DFT results

We ran rVV10 on a two-dimensional structure of ScBiSb2Se6 [Cm] (1 layer) (remark: doubtful) and found that its electron affinity is 4.62 eV.

We ran r²SCAN on a (0 0 1) slab of PdSnS [P213] (9.2 Å film) and found that its electron affinity is 4.66 eV.